Computed values

r²SCAN+rVV10 run on Cs2FeVS4 (Fddd) finished: total magnetic moment per atom = 0.00 Bohr magnetons per atom
r²SCAN+U run on Ag7V18O48 (P1) finished: total magnetic moment per atom = 0.01 Bohr magnetons per atom